Calculated properties

- Li2BeSiS4 [I-4]: r²SCAN mean Bader basin volume (Li) 3.7 Å³, mean Bader basin volume (Be) 2.0 Å³, mean Bader basin volume (Si) 5.7 Å³, mean Bader basin volume (S) 31.8 Å³
- tetragonal SnPt2Sc2 [#127]: r²SCAN mean Bader basin volume (Sc) 10.4 Å³, mean Bader basin volume (Pt) 24.9 Å³, mean Bader basin volume (Sn) 24.6 Å³
- orthorhombic InRaSb [#62]: r²SCAN+rVV10 mean Bader basin volume (Ra) 34.5 Å³, mean Bader basin volume (In) 32.3 Å³, mean Bader basin volume (Sb) 48.5 Å³
- orthorhombic In2La [#74]: r²SCAN mean Bader basin volume (La) 26.3 Å³, mean Bader basin volume (In) 29.5 Å³